## Pnma Nb2C(011) on I-42d CdGeAs2(100)
r2SCAN+rVV10 with HSE06 band edges results
remark: this method failed a lab check: a barrier's change between two metals on one substrate
electron barrier: 0.13 eV
hole barrier: 0.33 eV

## Ta contact to c-BN(001)
r2SCAN with HSE06 band edges results
remark: this method failed its lab check
electron barrier: 2.87 eV
hole barrier: 2.91 eV

## Zn(0001) on top of thortveitite-type Sc2Si2O7(110)
r2SCAN+rVV10 with HSE06 band edges results
electron barrier: 1.74 eV

## Pb(111) on top of SrO-terminated cubic perovskite-type SrTiO3(001)
r2SCAN+rVV10 with HSE06 band edges results
electron barrier: 1.10 eV

## Cu3Se2 on Ge(110)
r2SCAN with HSE06 band edges results
remark: this method failed its lab check
electron barrier: 0.67 eV
hole barrier: -0.02 eV

## LaPd3 contact to SiGe(110)
r2SCAN with HSE06 band edges results
remark: this method failed its lab check
electron barrier: 0.74 eV
hole barrier: 0.29 eV

## monolayer SnSe2 on WSi2(110)
r2SCAN+rVV10 with HSE06 band edges results
remark: the sheet didn't stay whole; this method failed a lab check: a barrier's change between two contacts, against spectra
electron barrier: -0.152 eV
hole barrier: 1.587 eV

## Ta3Sn on Si(001)
r2SCAN with HSE06 band edges results
remark: this method failed its lab check
electron barrier: 0.40 eV
hole barrier: 0.72 eV

## fluorite-type PrH2(111)/rhombohedral Al2O3(0001) contact
r2SCAN+rVV10 with HSE06 band edges results
remark: this method failed a lab check: a barrier's change between two metals on one substrate; 4f levels left out
electron barrier: 2.64 eV
hole barrier: 5.55 eV

## bcc Mo(110)/tetragonal Si3Ge(112) [diamond structure (110)] contact
r2SCAN+rVV10 with HSE06 band edges results
remark: this method failed a lab check: a barrier's change between two metals on one substrate
electron barrier: 0.32 eV
hole barrier: 0.50 eV

## Sn(100) on top of Al2O3(11−20) (corundum type)
r2SCAN+rVV10 with HSE06 band edges results
electron barrier: 2.98 eV

## NiAl(110) on top of ZrO2(210) (polar orthorhombic hafnia type)
r2SCAN+rVV10 with HSE06 band edges results
electron barrier: 1.82 eV

## YB2 contact to Ge(111)
r2SCAN with HSE06 band edges results
remark: this method failed its lab check
electron barrier: 0.69 eV
hole barrier: -0.03 eV

## Ni2Si contact to Si(001), with interfacial Y
r2SCAN with HSE06 band edges results
remark: this method failed its lab check
electron barrier: 0.40 eV
hole barrier: 0.72 eV

## hexagonal Tc(0001)/orthorhombic AgCu2PS4(010) contact
r2SCAN+rVV10 with HSE06 band edges results
remark: this method failed a lab check: a barrier's change between two metals on one substrate
electron barrier: 1.45 eV
hole barrier: 1.04 eV

## Cu(110)/single-layer α-In2Se3 (octahedral In down)
r2SCAN+rVV10 with HSE06 band edges results
remark: this method failed a lab check: a barrier's change between two contacts, against spectra
electron barrier: -0.502 eV
hole barrier: 2.039 eV

## W(100)/single-layer ZrNCl
r2SCAN+rVV10 with HSE06 band edges results
remark: this method failed a lab check: a barrier's change between two contacts, against spectra
electron barrier: -0.188 eV
hole barrier: 3.069 eV

## Pt(100)/single-layer SnO
r2SCAN+rVV10 with HSE06 band edges results
remark: this method failed a lab check: a barrier's change between two contacts, against spectra
electron barrier: 1.976 eV
hole barrier: 2.012 eV

## ScZn contact to AlN(0001)
r2SCAN with HSE06 band edges results
remark: this method failed its lab check
electron barrier: 2.91 eV
hole barrier: 2.69 eV

## Sc5Si3 on Si(001), with segregated Ga
r2SCAN with HSE06 band edges results
remark: this method failed its lab check
electron barrier: 0.24 eV
hole barrier: 0.88 eV

## PdSb contact to ZnO(0001)
r2SCAN with HSE06 band edges results
remark: this method failed its lab check
electron barrier: 0.12 eV
hole barrier: 2.38 eV

## TiCu2Al on ZnO(0001)
r2SCAN with HSE06 band edges results
remark: this method failed its lab check
electron barrier: -0.48 eV
hole barrier: 2.98 eV

## Ca(001) on top of orthorhombic perovskite-type LaScO3(100)
r2SCAN+rVV10 with HSE06 band edges results
electron barrier: 1.16 eV

## hexagonal Zn(0001)/orthorhombic In4Te3(010) contact
r2SCAN+rVV10 with HSE06 band edges results
remark: this method failed a lab check: a barrier's change between two metals on one substrate
electron barrier: 0.08 eV
hole barrier: 0.38 eV